First-principles data

## Zn$_{2}$SnSiN$_{4}$ [I-4]
TM results
hole conductivity effective mass (directional harmonic mean): 1.150 mₑ

## PbP$_{2}$O$_{6}$ [C2/m]
LDA+U results
hole conductivity effective mass (directional harmonic mean): 1.756 mₑ